First-principles data

cadmium sulfide (R3m), holes by r2SCAN+SOC => Seebeck coefficient (1e+18 cm⁻³ doping, 600 K) 685 μV K⁻¹, Seebeck coefficient (1e+19 cm⁻³ doping, 600 K) 488 μV K⁻¹, Seebeck coefficient (1e+20 cm⁻³ doping, 600 K) 293 μV K⁻¹, Seebeck coefficient (1e+21 cm⁻³ doping, 600 K) 118 μV K⁻¹
Cu2HgSnSe3S (Cm), n-type carriers by HSE06+SOC => Seebeck coefficient (1e+18 cm⁻³ doping, 600 K) -257 μV K⁻¹, Seebeck coefficient (1e+19 cm⁻³ doping, 600 K) -115 μV K⁻¹
C4H6ClLiO6 (P-1), n-type carriers by HSE06+SOC (remark: The electrons are so heavy that they may hop rather than move in bands, which the calculation assumes) => Seebeck coefficient (1e+18 cm⁻³ doping, 600 K) -768 μV K⁻¹, Seebeck coefficient (1e+19 cm⁻³ doping, 600 K) -569 μV K⁻¹, Seebeck coefficient (1e+20 cm⁻³ doping, 600 K) -371 μV K⁻¹, Seebeck coefficient (1e+21 cm⁻³ doping, 600 K) -173 μV K⁻¹
C2H4N8O2Rb2 (P21/c), holes by r2SCAN+SOC (remark: The holes are so heavy that they may hop rather than move in bands, which the calculation assumes) => Seebeck coefficient (1e+18 cm⁻³ doping, 600 K) 756 μV K⁻¹, Seebeck coefficient (1e+19 cm⁻³ doping, 600 K) 558 μV K⁻¹, Seebeck coefficient (1e+20 cm⁻³ doping, 600 K) 358 μV K⁻¹, Seebeck coefficient (1e+21 cm⁻³ doping, 600 K) 151 μV K⁻¹
BaSrMgBi2 (Cmc21), n-type carriers by r2SCAN+SOC (remark: The undoped crystal's own electrons and holes change the coefficient by 10 μV/K or more up to 10¹⁹ per cm³ at 600 K and up to 10¹⁹ at 900 K, and the second set's often at heavier doping and lower temperature too. Those values hang on the gap, and on giving electrons and holes the same relaxation time. r2SCAN usually makes a gap too narrow. HSE06 gives these bands a gap of 0.32 eV) => Seebeck coefficient (1e+18 cm⁻³ doping, 600 K) -162 μV K⁻¹, Seebeck coefficient (1e+19 cm⁻³ doping, 600 K) -263 μV K⁻¹, Seebeck coefficient (1e+20 cm⁻³ doping, 600 K) -110 μV K⁻¹
ordered In0.5Ga0.5As0.5P0.5 (R3m), holes by HSE06+SOC => Seebeck coefficient (1e+18 cm⁻³ doping, 600 K) 489 μV K⁻¹, Seebeck coefficient (1e+19 cm⁻³ doping, 600 K) 302 μV K⁻¹, Seebeck coefficient (1e+20 cm⁻³ doping, 600 K) 157 μV K⁻¹, Seebeck coefficient (1e+21 cm⁻³ doping, 600 K) 58 μV K⁻¹
NaInSi2O6 (C2/c), n-type carriers by r2SCAN+SOC => Seebeck coefficient (1e+18 cm⁻³ doping, 600 K) -478 μV K⁻¹, Seebeck coefficient (1e+19 cm⁻³ doping, 600 K) -282 μV K⁻¹, Seebeck coefficient (1e+20 cm⁻³ doping, 600 K) -113 μV K⁻¹
tricalcium aluminate (I4/mmm), holes by HSE06+SOC => Seebeck coefficient (1e+18 cm⁻³ doping, 600 K) 615 μV K⁻¹, Seebeck coefficient (1e+19 cm⁻³ doping, 600 K) 417 μV K⁻¹, Seebeck coefficient (1e+20 cm⁻³ doping, 600 K) 221 μV K⁻¹, Seebeck coefficient (1e+21 cm⁻³ doping, 600 K) 79 μV K⁻¹
barium hexafluorosilicate (R-3m), holes by r2SCAN+SOC => Seebeck coefficient (1e+18 cm⁻³ doping, 600 K) 749 μV K⁻¹, Seebeck coefficient (1e+19 cm⁻³ doping, 600 K) 551 μV K⁻¹, Seebeck coefficient (1e+20 cm⁻³ doping, 600 K) 354 μV K⁻¹, Seebeck coefficient (1e+21 cm⁻³ doping, 600 K) 166 μV K⁻¹
Ag2GeS3 (Cc), holes by r2SCAN+SOC (remark: The undoped crystal's own electrons and holes change the coefficient by 10 μV/K or more up to 10¹⁹ per cm³ at 900 K, and the second set's often at heavier doping and lower temperature too. Those values, of which some even have their sign reversed, hang on the gap, and on giving electrons and holes the same relaxation time. r2SCAN usually makes a gap too narrow. HSE06 gives these bands a gap of 1.54 eV) => Seebeck coefficient (1e+18 cm⁻³ doping, 600 K) 731 μV K⁻¹, Seebeck coefficient (1e+19 cm⁻³ doping, 600 K) 536 μV K⁻¹, Seebeck coefficient (1e+20 cm⁻³ doping, 600 K) 339 μV K⁻¹, Seebeck coefficient (1e+21 cm⁻³ doping, 600 K) 150 μV K⁻¹
Mg8ZnN6 (P63/mcm), n-type carriers by HSE06+SOC => Seebeck coefficient (1e+18 cm⁻³ doping, 600 K) -379 μV K⁻¹, Seebeck coefficient (1e+19 cm⁻³ doping, 600 K) -192 μV K⁻¹, Seebeck coefficient (1e+20 cm⁻³ doping, 600 K) -60 μV K⁻¹
lithium peroxide (C2/m), holes by r2SCAN+SOC => Seebeck coefficient (1e+18 cm⁻³ doping, 600 K) 786 μV K⁻¹, Seebeck coefficient (1e+19 cm⁻³ doping, 600 K) 588 μV K⁻¹, Seebeck coefficient (1e+20 cm⁻³ doping, 600 K) 392 μV K⁻¹, Seebeck coefficient (1e+21 cm⁻³ doping, 600 K) 211 μV K⁻¹
Sr3In2P4 (Pnnm), n-type carriers by HSE06+SOC => Seebeck coefficient (1e+18 cm⁻³ doping, 600 K) -442 μV K⁻¹, Seebeck coefficient (1e+19 cm⁻³ doping, 600 K) -265 μV K⁻¹, Seebeck coefficient (1e+20 cm⁻³ doping, 600 K) -154 μV K⁻¹
YCuPb (P63mc), holes by HSE06+SOC => Seebeck coefficient (1e+18 cm⁻³ doping, 600 K) -27 μV K⁻¹, Seebeck coefficient (1e+19 cm⁻³ doping, 600 K) -27 μV K⁻¹, Seebeck coefficient (1e+20 cm⁻³ doping, 600 K) -26 μV K⁻¹, Seebeck coefficient (1e+21 cm⁻³ doping, 600 K) 14 μV K⁻¹
phenakite-type lithium molybdate, holes by r2SCAN+SOC (remark: The holes are so heavy that they may hop rather than move in bands, which the calculation assumes) => Seebeck coefficient (1e+18 cm⁻³ doping, 600 K) 802 μV K⁻¹, Seebeck coefficient (1e+19 cm⁻³ doping, 600 K) 603 μV K⁻¹, Seebeck coefficient (1e+20 cm⁻³ doping, 600 K) 404 μV K⁻¹, Seebeck coefficient (1e+21 cm⁻³ doping, 600 K) 204 μV K⁻¹
BZT (barium zinc tantalate), n-type carriers by r2SCAN+SOC => Seebeck coefficient (1e+18 cm⁻³ doping, 600 K) -636 μV K⁻¹, Seebeck coefficient (1e+19 cm⁻³ doping, 600 K) -440 μV K⁻¹, Seebeck coefficient (1e+20 cm⁻³ doping, 600 K) -259 μV K⁻¹, Seebeck coefficient (1e+21 cm⁻³ doping, 600 K) -135 μV K⁻¹